crystal	space group	method	volume [Å³/atom]
V2AlAs3	P3m1	r2SCAN+rVV10	18.7